D022 VAl3 (I4/mmm); LDA; V/N: 14 Å³ per atom
tetragonal ScTaP2 (#123); PET-OMAD-S (machine-learned potential); elastic modulus C44: 35.73 GPa; Poisson's ratio ν_H in the Hill approximation: 0.307; polycrystalline longitudinal sound velocity: 5.558 km s⁻¹; isotropic aggregate V_S: 2.933 km s⁻¹; Debye temperature from elastic wave velocities: 383.6 K
monoclinic Cd6S4SeTe (#8); r2SCAN+rVV10; average electron effective mass: 0.12 m0
trigonal Co2C (#162); PBEsol; electronic DOS in a window of about ±0.2 eV centered on the Fermi energy: 1.127 states/eV per atom